DFT results

| compound | case | theory | remark | nuclear quadrupole coupling constant C_Q of ¹⁷O [MHz] |
|---|---|---|---|---|
| low-density a-InGaZnO4 model with ρ = 4.75 g·cm⁻³ | O atom (bonded to 1 In, 1 Ga and 1 Zn; to 1 In, 1 Ga and 2 Zn without the defect; 2.94 Å from the defect) at interstitial H (charge -1; as a hydroxyl; nearest metals Ga at 2.4 Å, Zn at 2.6 Å, In at 2.8 Å, Zn at 3.3 Å and Zn at 3.4 Å) | LAK on r2SCAN geometries | such values missed their lab check; a learned potential made the glass; metals trap two of the electrons, and in HSE06 such forms are almost never as stable as charge +1; includes a lasting rearrangement of the glass | 4.45 |